DFT results

compound	symmetry	case	measured	theory	remark	result
rock-salt ZnO	Fm-3m	-	ZnO (zincite, P63mc): formation enthalpy = -348.3 kJ/mol (298 K)	r²SCAN	-	formation enthalpy -1.53 eV/atom
orthorhombic Au₅Ag₃	No. 65	-	-	r²SCAN+rVV10	-	V/N 17.1 Å3/atom
orthorhombic IrZrP	No. 62	-	-	r²SCAN	-	modulus of rigidity 110 GPa; E-modulus 284 GPa
rhombohedral MoLiN₂	No. 160	-	-	r²SCAN	the magnetic order is undecided	magnetization M 0.08 μ_B/atom
monoclinic Ga₃Ag₅Mg₂	No. 15	-	-	r²SCAN	-	V/N 17.6 Å3/atom
Tm2(CN2)3	C2/m	-	-	the study of doping limits (r²SCAN, against HSE06's band edges)	-	n-type dopability limit below the conduction-band minimum (CBM) -0.03 eV; p-type pinning level E_pin − E_VBM 1.05 eV; larger of the n-type and p-type doping limits 1.05 eV
monoclinic ordered Zr₀.₅Ti₀.₅S₃	No. 6	-	-	r²SCAN	-	clamped-ion permittivity ε_∞ computed with the r2SCAN functional 8.22
Mn5Fe5Ga2	C2/m	(31-3) surface	-	r²SCAN	-	surface energy 1.81 J/m²